Simulation summary

formula	system	functional	remark	energy of the equally strained crystal that it was cut from relative to the bulk monoclinic (P21/c) phase without strain [meV per cation]
vacuum-separated HfO$_2$ (110) slab containing 6 cation planes and constructed from the tetragonal structure (space group P42/nmc)	Miller indices referred to a 3.6 × 3.6 × 5.2 Å cell, under +1.5% biaxial strain, clean surfaces, symmetry-constrained	one-shot HSE06 on r²SCAN+rVV10 orbitals and geometries	not checked against measurements	172.3
vacuum-separated ZrO$_2$ (110) slab containing 6 cation planes and constructed from the tetragonal structure (space group P42/nmc)	hkl for a 3.6 × 3.6 × 5.2 Å cell, ε$_{biax}$ = -3%, bare	one-shot HSE06 on r²SCAN+rVV10 orbitals and geometries	not checked against measurements	175.7